{"formula": "Y3Mg", "sg": "P63/mmc", "case": "(30-31) surface", "xc": "r2SCAN meta-GGA", "work function [eV]": 3.32}
{"formula": "PbAc4Te3 (105)", "sg": "I4/mmm", "xc": "r2SCAN+rVV10", "work function [eV]": 2.72}